Calculated properties

Sc₃Hf₂NbN₆ in C2/m; DFT (r2SCAN); bulk modulus 251 GPa
MgCuAg₂ in I4/mmm; DFT (r2SCAN); bulk modulus 95 GPa
V₂CuSn in P4/mmm; DFT (r2SCAN); bulk modulus 120 GPa
ordered Sr₀.₂₅Ca₀.₇₅Sn₃ in P4/mmm; DFT (r2SCAN); bulk modulus 48 GPa
MgRhAs in P6̄2m; DFT (r2SCAN); bulk modulus 132 GPa
V₂CoGa in Immm; DFT (r2SCAN); bulk modulus 174 GPa
Fe2Co5Si in Pbam; DFT (r2SCAN); bulk modulus 200 GPa
Nb₂AuSn in P4/mmm; DFT (r2SCAN); bulk modulus 170 GPa